{"compound": "rhombohedral Sr₂RhZn", "space_group": "R3m", "method": "PBEsol", "incompressibility [GPa]": 26}
{"compound": "tetragonal CrIr₅(110)", "space_group": "P4/mmm", "system": "d_slab = 3.8 Å", "method": "PBEsol", "surface energy σ [J/m^2]": 3.39}
{"compound": "PdAl2", "space_group": "Fm-3m", "system": "Li substituting for Pd, 1 in 8", "method": "r2SCAN+rVV10", "average DOS within approximately ±0.4 eV of the Fermi level [states/eV per atom]": 0.372}
{"compound": "monoclinic ordered Si₀.₅Ge₀.₄Sn₀.₁", "space_group": "C2", "method": "DD-r2SCANH+SOC", "calculated widest band gap in the vicinity of the Fermi level [eV]": 0.841, "calculated E_gap (HOMO-LUMO) [eV]": 0.841}
{"compound": "hexagonal HfZrSbAs(112̄0)", "space_group": "P6̄m2", "system": "d_slab = 9.7 Å", "method": "HSE06", "calculated band-gap energy [eV]": 0.00}
{"compound": "stannite Cu2ZnGeS4", "space_group": "I-42m", "system": "Pt substituting for Zn, 1 in 4", "observed": "undoped Cu2ZnGeS4 (stannite, I-42m): band gap 2.25 eV (300 K, direct)", "method": "HSE06", "calculated widest band gap in the vicinity of the Fermi level [eV]": 0.943, "calculated E_gap (HOMO-LUMO) [eV]": 0.000}
{"compound": "tetragonal V₇Rh", "space_group": "I4/mmm", "method": "SevenNet-0 (machine-learned potential)", "lowest Γ-point phonon frequency excluding acoustic modes (imaginary reported as negative) [1/cm]": 81.73}
{"compound": "trigonal ZrSnS₃Te", "space_group": "P3m1", "method": "HSE12", "average DOS within approximately ±0.4 eV of the Fermi level [states/eV per atom]": 0.085}